First-principles data

a-InGaZnO₄, Ga atom (neighbours O at 1.81, 1.83, 1.86 and 1.90 Å; nearest metal Zn at 2.93 Å; 3.64 Å from the defect) at interstitial H (charge +1; as a hydroxyl; nearest metals In at 2.6 Å, In at 2.7 Å, Ga at 3.0 Å, Ga at 3.0 Å and Zn at 3.4 Å) by r2SCAN (remark: such values missed their lab check; a learned potential made the glass; the sign means little, as η is near 1) → ⁷¹Ga quadrupolar coupling constant C_Q 14.0 MHz, asymmetry η_Q of the quadrupole coupling tensor 0.94